First-principles data

With PBE, we obtain for trigonal PdCo2 (P-3m1) a density of electronic states g(E) within roughly 0.2 eV on either side of the Fermi level of 0.898 states/eV per atom, an average electron speed at the Fermi level of 3.631 10⁵ m/s, a spin polarisation of the electronic states near the Fermi level of -62.64 % and a maximum local spin moment of 1.803 μ_B.
With PBEsol, we obtain for Tl3InS4 (I422) an enthalpy of formation of -0.18 eV/atom.